Calculated properties

formula  space group  case  method  remark  result
Al4As3Sb  R3m  -  DFT (PBEsol)  -  average volume per atom 24.3 Å³ per atom
BaSrIn2N2  Imma  -  PET-OMAD-S (machine-learned potential)  without LO-TO splitting  maximum zone-center phonon frequency (no LO-TO splitting) 575 cm-1
In3GaS3Se3  R3  under biaxial strain of -3% in the (0001) plane  SOGGA  -  strain energy 19.22 meV per atom; average in-plane normal stress (+ tensile, − compressive) -4.643 GPa
Sc2HfTe4  Cmmm  -  SevenNet-0 (machine-learned potential)  -  average volume per atom 28.0 Å³ per atom
Ba3SrHf2SeS7  P1  -  MACE-MPA-0 (machine-learned potential)  -  bulk elastic modulus 28 GPa
YCu  P63/mmc  -  DFT (PBEsol)  -  density ρ 5.821 g/cm³; ⟨dNN⟩ 2.620 Å; lattice parameter along the a axis 4.662 Å; c 4.622 Å; mean distance d_avg of the 8 nearest atoms from the Cu site 2.774 Å
NbIr  P4/mmm  -  PET-OMAD-S (machine-learned potential)  without LO-TO splitting  maximum zone-center phonon frequency (no LO-TO splitting) 206 cm-1
TiTaCu2Ge4  P4mm  -  PET-OMat-S (machine-learned potential)  -  stiffness matrix element C44 78.97 GPa; Poisson's ratio (Hill) 0.312; longitudinal wave velocity of the polycrystalline aggregate 4.775 km/s; speed of sound (shear waves, polycrystal) 2.497 km/s; elastic-constant Debye temperature TD 335.3 K